Computed values

intermetallic Sr₂Ca₆PtAg in Fm3̄m, cubic | DFT (r2SCAN) | computed band gap: 0.0 eV
ScInCrF6 in C2 | hybrid DFT (HSE06) | computed band gap: 4.1 eV
pyrochlore Y₂Mn₂O₇ | hybrid DFT (HSE06) | computed band gap: 2.6 eV
Cs2AsBr5 in I4mm | hybrid DFT (HSE06) | computed band gap: 3.3 eV
uranium neptunium nitride UNpN₄ in R3̄m, rhombohedral | hybrid DFT (HSE06) | computed band gap: 0.0 eV
LaTiNbO6 in Pna21 | hybrid DFT (HSE06) | computed band gap: 4.5 eV
(H₃O)(HF)F in P2₁/c, monoclinic | hybrid DFT (HSE06) | computed band gap: 9.5 eV
potassium cerium titanium oxide KCeTiO₄ in P4/nmm, tetragonal | hybrid DFT (HSE06) | computed band gap: 1.8 eV
RaCa₂(CO₃)₂F₂ in Cmcm, orthorhombic | hybrid DFT (HSE06) | computed band gap: 6.8 eV
intermetallic Zr₅Fe₄Ir in P4/mmm, tetragonal | DFT (r2SCAN) | computed band gap: 0.0 eV
RbCdAsO₄ in P2₁/m, monoclinic | hybrid DFT (HSE06) | computed band gap: 4.3 eV
Fr2MgZn3F12 in R-3m | hybrid DFT (HSE06) | computed band gap: 0.0 eV
intermetallic Ta₃Fe₄Ga in R3̄m, rhombohedral | DFT (r2SCAN) | computed band gap: 0.0 eV
calcium vanadium oxide CaV₂O₄ in P2₁/c, monoclinic | hybrid DFT (HSE06) | computed band gap: 2.7 eV [measured: CaV2O4 (Pnma): optical gap 0.07 eV (onset of optical conductivity, optical conductivity from reflectivity)]
Sr₂MnS₂F₂ in P4̄m2, tetragonal | hybrid DFT (HSE06) | computed band gap: 3.8 eV
intermetallic Mn₂RhAu₆ in C2/m, monoclinic | DFT (r2SCAN) | computed band gap: 0.0 eV